Q: What does r2SCAN+rVV10 give for a P4/mmm TiAlN2(001) [rock salt (100)]/Cmce P(010) junction?
A: The shortest distance across is 2.64 Å and the interface dipole is -2.71 eV.

Task: estimate the r2SCAN+rVV10 result for an I41/amd Mo2N(101)/F-43m GaN(110) junction.
Answer: shortest distance across 1.98 Å and interface dipole -0.611 eV